Calculated properties

We ran hybrid DFT (HSE06) on an atomically thin sheet of WSSe (remark: doubtful) and found that its ionization potential (IP) is 5.4 eV.

When TaAsP (P4/mmm, #123) (superlattice with a 1 + 1 repeat) is calculated with DFT-PBE, the density is 10.11 g/cm³, the average nearest-neighbor distance ⟨dNN⟩ is 2.706 Å, the a is 3.361 Å, the unit-cell parameter c is 8.339 Å, the average distance d_avg from As to the 10 nearest atoms is 2.775 Å and the average distance d_avg from P to the 10 nearest atoms is 2.749 Å.

We ran r2SCAN+D3(BJ) on SnPbCSi (Pmm2, #25) (superlattice with a 3 + 3 repeat) and found that its calculated electronic band gap is 0.0 eV.

We ran PBE+D3(BJ) on an atomically thin sheet of PtSSe (2L, parallel orientation, Se eclipsing Se) and found that its adhesion energy between the two layers is 0.555 J m⁻².

We ran DFT (LDA) on YAlGe (Cmcm) and found that its DOS within ~0.4 eV of EF is 0.284 states/eV per atom.

When scandium yttrium gallium nitride (ScY2GaN4) (R-3m, #166) is calculated with r2SCANh, the calculated electronic band gap is 1.6 eV.

When Al3PSbAs (Pmm2) (2 + 2 superlattice) is calculated with MACE-MPA-0 (machine-learned potential), the formation enthalpy is -0.4 eV atom⁻¹.

When ordered ZrS0.5Se1.5 (P-3m1, #164) is calculated with optB88-vdW (remark: doubtful), the DOS within ~0.4 eV of EF is 0.268 states/eV per atom.

We ran PW91 on InBN2 (P3m1, #156) and found that its formation enthalpy is 0.0 eV atom⁻¹.

When Hf2SiGeO8 (Cmmm, #65) (superlattice with a 1 + 1 repeat) is calculated with DFT-PBEsol, the volume is 11 Å3/atom.

We ran DFT-PBE on La4Sb2F4BrCl (Pmm2) (1 + 1 superlattice) and found that its density is 5.973 g/cm³, its average nearest-neighbor distance ⟨dNN⟩ is 2.759 Å, its a is 4.370 Å, its lattice parameter b is 8.743 Å, its unit-cell parameter c is 7.207 Å and its average distance d_avg from Cl to the 9 nearest atoms is 3.146 Å.

When silver yttrium indium telluride (Ag2YInTe4) (P2221, #17) (superlattice with a 2 + 2 repeat) is calculated with PET-OMat-S (machine-learned potential), the formation enthalpy is -0.5 eV atom⁻¹.

When TaNbSi2C4 (P3m1, #156) (superlattice with a 1 + 1 repeat) is calculated with revTPSS (remark: doubtful: it includes the strain energy of another functional's geometry), the formation enthalpy is 0.1 eV atom⁻¹.

We ran DFT-PBEsol on CdZnSeS (R3m) and found that its formation enthalpy is -0.6 eV atom⁻¹.

We ran SevenNet-l3i5 (machine-learned potential) on Ni4Co (I4/m) and found that its stiffness matrix element C44 is 139.3 GPa, its highest phonon frequency at q = 0 for the cell used in the calculation is 284.1 cm⁻¹, its Hill-averaged Poisson ratio is 0.309, its longitudinal sound speed in the polycrystalline material is 6.240 km/s, its S-wave velocity of the polycrystalline material is 3.279 km/s and its Debye temperature (elastic) is 493.5 K.

We ran PBE+D3(BJ) on an atomically thin sheet of VPO3 (180°-twisted bilayer, O-on-O stacking) (remark: doubtful: the run may have ended in a false, metastable or unconverged electronic or spin state) and found that its largest single-site spin moment (m_max) is 2.257 Bohr magnetons.

We ran DFT (r2SCAN) on MoReS2Se2 (Cm, #8) and found that its calculated electronic band gap is 0.0 eV.

When Al2Ga2SbAs3 (P3m1, #156) (superlattice with a 4 + 4 repeat) is calculated with DFT (r2SCAN), the formation enthalpy is -0.4 eV atom⁻¹.

We ran MACE-MPA-0 (machine-learned potential) on Ta2MoCo (Fm-3m) and found that its formation enthalpy is -0.2 eV atom⁻¹.

We ran PBEsol+D3(BJ) on an atomically thin sheet of BiSbSe2Te (parallel bilayer, Se-on-Te stacking) and found that its adhesion energy between the two layers is 0.697 J m⁻².

When HfCo2 intermetallic (Fd-3m, #227) is calculated with DFT (r2SCAN), the a is 6.789 Å, the density is 12.58 g/cm³, the average nearest-neighbor distance ⟨dNN⟩ is 2.538 Å and the average distance d_avg from Hf to the 16 nearest atoms is 2.846 Å. In experiments on it, a = 6.896 Å (C15, 298 K).

We ran SevenNet-0 (machine-learned potential) on MgCdO2 (P-4m2) and found that its incompressibility is 102 GPa.

We ran DFT (LDA) on ZrClF (P63/mmc, #194) and found that its volume is 21 Å3/atom.

We ran DFT (LDA) on a sheet of MoS2 (two layers, turned 180°, S over S) and found that its adhesion energy between the two layers is 0.187 J m⁻².

We ran rev-vdW-DF2 on 2H-WSe2 and found that its electron effective mass m* is 0.50 m_e.

When ordered Hg0.5Zn0.5Te (P3m1, #156) is calculated with Stillinger-Weber (force field), the volume is 31 Å3/atom.

When gamma′-NbCo3 is calculated with RPBE, the volume is 12 Å3/atom.

We ran DFT-PBEsol on Li4Hf2TaV intermetallic (Pmm2, #25) (superlattice with a 1 + 1 repeat) and found that its density is 7.238 g/cm³, its average nearest-neighbor distance ⟨dNN⟩ is 2.713 Å, its a is 2.799 Å, its lattice parameter b is 10.55 Å, its unit-cell parameter c is 4.788 Å and its average distance d_avg from Ta to the 12 nearest atoms is 2.942 Å.

When Re2SSeTe2 (P3m1, #156) is calculated with LDA+SOC, the DOS within ~0.4 eV of EF is 0.734 states/eV per atom.